When the (011) surface of SrSi7N10 (Pc) is calculated with r2SCAN+rVV10 (remark: may be polar), the E_surf is 2.45 J/m2. When Cu3Ta(103) surface (P4/mmm) is calculated with DFT-r2SCAN, the E_surf is 2.05 J/m2. When Bi2O6S(110) surface (C2/c) is calculated with DFT-r2SCAN, the E_surf is 0.45 J/m2. When FeScGe(10-10) surface (P-62m) is calculated with DFT-r2SCAN, the E_surf is 1.73 J/m2. When Sn5Rh3Ba2(101) surface (Ibam) is calculated with DFT-r2SCAN, the E_surf is 0.77 J/m2. We ran DFT-r2SCAN on Al3Nd2Si(0001) surface (P6/mmm) and found that its E_surf is 1.50 J/m2. When Rh5Cr2(110) surface (C2/c) is calculated with DFT-r2SCAN, the E_surf is 2.45 J/m2. When the (111) surface of BiCu3Se4 (I-42m) is calculated with DFT-r2SCAN, the E_surf is 0.32 J/m2. When Ga4Co2Mn(01-15) surface (R-3m) is calculated with DFT-r2SCAN, the E_surf is 1.42 J/m2. When NiGdSi2(111) surface (Cmcm) is calculated with DFT-r2SCAN, the E_surf is 1.56 J/m2. When Ga4V2Dy(101) surface (I4/mmm) is calculated with DFT-r2SCAN, the E_surf is 1.38 J/m2. When SnTi3(100) surface (Pm-3m) is calculated with DFT-r2SCAN, the E_surf is 1.65 J/m2.